DFT results

compound & symmetry & case & functional & result \\
\hline
Sc3Hf5N8 & R-3m & dilute Sb solute & DFT (r2SCAN) & heat of solution of Sb 5.36 eV; heat of solution of Sb at saturation 5.36 eV; change of volume by one atom of Sb 6.2 Å³ \\
B20 NiSi & P213 & dilute Sb solute & DFT (r2SCAN) & heat of solution of Sb 2.45 eV; heat of solution of Sb at saturation 2.45 eV; change of volume by one atom of Sb 12.5 Å³ \\
Co$_{3}$NiSi$_{8}$ & Pm$\bar{3}$m, cubic & isolated Sb impurity & DFT (r2SCAN) & heat of solution of Sb 1.52 eV; heat of solution of Sb at saturation 1.52 eV; change of volume by one atom of Sb 10.2 Å³ \\
HfZrGe4 & Amm2 & dilute Sb solute & DFT (r2SCAN) & heat of solution of Sb 0.64 eV; heat of solution of Sb at saturation 0.82 eV; change of volume by one atom of Sb 9.1 Å³; excess of the heat at saturation over that from the element 0.18 eV \\
MgZr$_{5}$N$_{6}$ & C2/m, monoclinic & isolated Sb impurity & DFT (r2SCAN) & heat of solution of Sb 4.33 eV; heat of solution of Sb at saturation 4.33 eV; change of volume by one atom of Sb 5.4 Å³ \\
ε-cobalt monosilicide & - & isolated Sb impurity & DFT (r2SCAN) & heat of solution of Sb 2.02 eV; heat of solution of Sb at saturation 2.21 eV; change of volume by one atom of Sb 9.6 Å³ \\
Co$_{28}$Al & I$\bar{4}$3m, cubic & isolated Sb impurity & DFT (r2SCAN) & heat of solution of Sb 0.68 eV; heat of solution of Sb at saturation 0.87 eV; change of volume by one atom of Sb 6.3 Å³ \\